{"compound": "bare W(110)", "system": "reaction [C8H17S]* + HfCp(NMe2)3 → NMe2* + [C8H17S]Hf(C5H5)(NMe2)2 (HfCp(NMe2)3 = (cyclopentadienyl)tris(dimethylamido)hafnium) at a full inhibitor layer of 1-octanethiol (bound by OctSH → C8H17S* + ½ H2; 6.1 per nm²), 1.48 nm² cell", "method": "rev-vdW-DF2//r2SCAN+rVV10", "remark": "not checked against measurements; an inhibitor lifts off the surface, over an unknown barrier; from a constrained structure, not a true saddle", "ΔE‡ relative to the separated reactants [eV]": 10.41, "reaction barrier from the adsorbed state [eV]": 10.85}
{"compound": "pristine amorphous HfO₂", "system": "reaction Mo(PhEt)2 → Mo(PhEt)* + PhEt (Mo(PhEt)2 = bis(ethylbenzene)molybdenum), in-plane cell area 1.19 nm², pressure of the gas 10 Pa", "method": "transition-state theory on r2SCAN+rVV10", "remark": "this method missed its lab check on sticking probabilities; a higher saddle may lie on the way; a lower path may exist; an unconfirmed saddle; an upper limit; crowded by its periodic images; one patch of a glass that a learned potential made", "Arrhenius activation energy at 250 °C, relative to the adsorbed state [eV]": 1.72, "log₁₀ of the Arrhenius prefactor for the surface reaction starting from the adsorbed state, in s⁻¹, at 250 °C": 12.6, "log10 k_fwd (k_fwd in s⁻¹, adsorbed reactant) at 250 °C": -3.9}
{"compound": "bare CoSi₂(111) slab with a Si-Co-Si top trilayer", "system": "reaction Hf(NMe2)4 → Hf(NMe2)3* + NMe2* (Hf(NMe2)4 = tetrakis(dimethylamido)hafnium) at a full inhibitor layer of butanethiol (bound by BuSH → C4H9S* + H*; 3.6 per nm²), surface cell area 1.10 nm²", "method": "optB88-vdW//r2SCAN+rVV10", "remark": "not checked against measurements; a surface atom is drawn up, over an unknown barrier; from a constrained structure, not a true saddle", "ΔE‡ relative to the separated reactants [eV]": 4.17, "reaction barrier from the adsorbed state [eV]": 5.29, "change in transition-state energy on inhibition, inhibited minus uninhibited, most favourable site on each surface [eV]": 6.68}
{"compound": "clean TiN(100)", "system": "reaction Hf(MeCp)2Me2 → C14H19Hf* + H* (by C-H scission, with the H going to the surface's N; Hf(MeCp)2Me2 = dimethylbis(methylcyclopentadienyl)hafnium), in-plane cell area 1.78 nm², pressure of the gas 10 Pa", "method": "transition-state theory on r2SCAN+rVV10", "remark": "this method missed its lab check on sticking probabilities; with estimated vibrations", "log₁₀ of the Arrhenius prefactor for the surface reaction starting from the adsorbed state, in s⁻¹, at 250 °C": 12.3, "log10 k_fwd (k_fwd in s⁻¹, adsorbed reactant) at 250 °C": 2.1}
{"compound": "β-Si3N4(0001) with 6.0 Cl and 6.0 NH per nm²", "system": "reaction Cl* + Hf(NEtMe)4 → NEtMe* + HfCl(NEtMe)3 (Hf(NEtMe)4 = tetrakis(ethylmethylamido)hafnium), 1.50 nm² cell", "method": "ωB97M-V//r2SCAN+rVV10", "remark": "r2SCAN+rVV10 missed its lab check on barriers", "reaction barrier from the adsorbed state [eV]": 2.36, "ΔE‡ relative to the separated reactants [eV]": 1.58}
{"compound": "a-MoO₃ with 4.1 OH/nm² (Mo native oxide model)", "system": "reaction [C5H4N]H* + Ru(EtCp)2 → [C5H4N]Ru(EtCp)* + EtCpH (Ru(EtCp)2 = bis(ethylcyclopentadienyl)ruthenium) at a full inhibitor layer of pyridine (bound by pyridine → C5H4N* + H*; 2.0 per nm²), in-plane cell area 1.46 nm², pressure of the gas 10 Pa", "method": "transition-state theory on optB88-vdW//r2SCAN+rVV10", "remark": "not checked against measurements; a structure isn't fully relaxed; from a constrained structure, not a true saddle; its electronic state is in doubt; one patch of a glass that a learned potential made; the separated products may be too high; with estimated vibrations", "log10 of the net rate per site in s⁻¹ at 150 °C, ignoring competing reactions": -22.7, "log10 of the net rate per site in s⁻¹ at 250 °C, ignoring competing reactions": -17.9, "log10 of the net rate per site in s⁻¹ at 350 °C, ignoring competing reactions": -15.0}
{"compound": "bare β-Mo2N(001)", "system": "MoCl5 adsorbed, surface cell area 1.44 nm²", "method": "RPBE//r2SCAN+rVV10", "remark": "not checked against measurements; its electronic state is in doubt; r2SCAN+rVV10's magnetism here may be an artefact; the slab has a lower form", "non-dissociative adsorption energy (negative if bound) [eV]": -4.41}
{"compound": "disordered RuO₂ adlayer on Ru(0001) with surface OH coverage of 3.8 per nm² (model of native RuOx on Ru)", "system": "reaction AlMe3 → AlMe2* + Me* (AlMe3 = trimethylaluminium), in-plane cell area 1.57 nm², pressure of the gas 10 Pa", "method": "transition-state theory on r2SCAN+rVV10", "remark": "this method missed its lab check on sticking probabilities; a lower, reacted state exists; includes a change of the surface's moments; includes a rearrangement of the surface; no saddle was found; one patch of a glass that a learned potential made", "lg(r_f / s⁻¹) per site, reverse reaction excluded, T = 250 °C": 4.4}
{"compound": "hexagonal-phase La₂O₃(0001) hydroxylated to 10.0 OH groups/nm²", "system": "reaction HfCl4 → HfCl3* + Cl* at a full inhibitor layer of butanethiol (bound by BuSH + OH* → C4H9S* + H2O; 5.8 per nm²), surface cell area 1.20 nm²", "method": "r2SCAN+rVV10", "remark": "not checked against measurements; includes a rearrangement of the surface; other bonds change too; the inhibitors move aside, over an unknown barrier; the slab has a lower form; the surface has many forms, and lower ones may exist", "ΔE_r for forming the adsorbed products from the non-interacting reactants [eV]": 1.00}
{"compound": "clean cobalt (0001) surface", "system": "dimethylbis(methylcyclopentadienyl)hafnium adsorbed, surface cell area 1.47 nm²", "method": "transition-state theory on optB88-vdW//r2SCAN+rVV10", "remark": "not checked against measurements", "Arrhenius desorption activation energy of the intact molecule at 250 °C [eV]": 1.06, "log10(k_des/s⁻¹) for molecular desorption at 150 °C": 7.2, "log10(k_des/s⁻¹) for molecular desorption at 250 °C": 9.6, "log10(k_des/s⁻¹) for molecular desorption at 350 °C": 11.3, "log10(k_des/s⁻¹) for molecular desorption at 450 °C": 12.4}
{"compound": "amorphous SiO₂ film surface with an areal OH density of 4.1/nm²", "system": "reaction O-H* + Mn(iPr-amd)2 → O-Mn(iPr-amd)* + HiPr-amd (Mn(iPr-amd)2 = bis(N,N'-diisopropylacetamidinato)manganese) at a full inhibitor layer of (dimethylamino)trimethylsilane (bound by SiMe3(NMe2) + H* → SiC3H9* + C2H7N; 2.8 per nm²), less one molecule per cell,, surface cell area 1.45 nm²", "method": "HSE06-D3(BJ)//r2SCAN+rVV10", "remark": "not checked against measurements; one patch of a glass that a learned potential made; the slab has a lower form", "ΔE‡ relative to the separated reactants [eV]": -0.27, "ΔE_r for forming the adsorbed products from the non-interacting reactants [eV]": -1.07, "energy of the separated products relative to the separated reactants [eV]": -0.35}
{"compound": "(2×1)-reconstructed Si₀.₅Ge₀.₅(100) with each dimer atom capped by one H", "system": "reaction Ge-H* + MoO2Cl2 → Ge-MoO2Cl* + HCl, in-plane cell area 1.22 nm², pressure of the gas 10 Pa", "method": "transition-state theory on optB88-vdW//r2SCAN+rVV10", "remark": "r2SCAN+rVV10 missed its lab check on sticking probabilities; one random arrangement of the alloy; with estimated vibrations", "log10 of the net rate per site in s⁻¹ at 150 °C, ignoring competing reactions": -7.1, "log10 of the net rate per site in s⁻¹ at 250 °C, ignoring competing reactions": -5.7, "log10 of the net rate per site in s⁻¹ at 350 °C, ignoring competing reactions": -4.7, "log10 of the net rate per site in s⁻¹ at 450 °C, ignoring competing reactions": -4.0}